First-principles data

At the r2SCAN+rVV10 level, rhombohedral TaGe₂Sb [R3m, No. 160] shows a density of electronic states g(E) within roughly 0.2 eV on either side of the Fermi level of 0.522 states/eV per atom and a ⟨vF⟩ of 3.740 10⁵ m/s.